Hf2Pd (I4/mmm), (110) surface, 6.9 Å film | DFT (PBE) | electronic density of states near the Fermi level (within about 0.2 eV) 1.142 states/eV per atom
trigonal germanium(IV) nitride (P31c, No. 159), O at the N position (site 3 of 4), on 1 of 16 sublattice sites | MACE-MPA-0 (machine-learned potential) | substitution energy -1.8 eV
trigonal S₃TaTeW (P3m1, No. 156), neutral Te antisite on the W site, supercell size: 24 atoms, reference: pure elements | DFT-LDA (remark: doubtful: it includes the strain energy of another functional's geometry) | E_f 4.0 eV
hexagonal AgZn₂ (P6₃/mmc, No. 194), (101̄0)-oriented surface, 8.8 Å thick film | MACE-MPA-0 (machine-learned potential) | surface formation energy 0.7 J m-2
orthorhombic CuNiZn₂ (Pmmm, No. 47), neutral vacant Ni site, simulation box of 32 atoms | DFT (PBEsol) | electronic density of states near the Fermi level (within about 0.4 eV) 0.382 states/eV per atom
WC-type niobium mononitride (P6̄m2, No. 187), (112̄0)-oriented surface, 4.4 Å thick film | DFT (PBE) | surface formation energy 2.9 J m-2
monoclinic AlAs₂Ga₃PSb (Cm, No. 8) | DFT (PBE) | Voigt–Reuss–Hill shear modulus 38.45 GPa | Hill-averaged Young's modulus 95.16 GPa | ω_max(Γ) of the simulation cell 373.7 cm-1 | E_mix (ref. Ga₄PAs₂Sb and Al₄PAs₂Sb, both P4̄2m) 2.340 meV atom⁻¹ | ν_VRH 0.237 | calculated Vickers hardness (empirical relation) 5.806 GPa
monoclinic GeMgO₆Sc₂ (P2₁/c, No. 14), (010)-oriented surface, 10.6 Å thick film | r2SCAN meta-GGA | surface formation energy 1.6 J m-2
orthorhombic InN₃ScY (Imm2, No. 44) | HSEsol | calculated lowest direct band-gap energy E_dir 2.644 eV
rhombohedral COTi₂ (R3̄m, No. 166) | DFT (PBEsol) | cell length a 3.004 Å | c lattice constant 15.01 Å
tetragonal tin(II) fluoride (P4₁2₁2, No. 92), Ge at the Sn position, on 1 of 8 sublattice sites | DFT (PBE) | calculated largest eigenvalue gap in the neighborhood of the Fermi level 3.340 eV | calculated energy of the lowest unoccupied state relative to the highest occupied state 3.340 eV
cubic magnesia (Fm3̄m, No. 225), (001)-oriented surface, 8.4 Å thick film | MACE-MPA-0 (machine-learned potential) | surface formation energy 0.7 J m-2; vs experimental value: surface energy = 1.2 J/m² ((001) face, extrapolated to 0 K, cleavage or contact angle)
hexagonal BaNaP (P6̄2m, No. 189), (101̄0)-oriented surface, 13.6 Å thick film | DFT (PBEsol) | ionization potential (IP) 2.4 eV
trigonal BeSSe₂Zn₂ (P3m1, No. 156), (112̄0)-oriented surface, 5.7 Å thick film | PBEsol+D3(BJ) (remark: doubtful: it includes the strain energy of another functional's geometry) | surface formation energy 0.6 J m-2
rhombohedral LaRbS₂ (R3̄m, No. 166), neutral vacant Rb site, biaxially strained by -2% in the (0001) plane, supercell of 28 atoms, pure-element chemical potentials | SevenNet-0 (machine-learned potential) | E_f 2.2 eV
Sb2Se2Te (R3m), sheet, 2 layers | PBE0@PBE | calculated E_gap 1.0 eV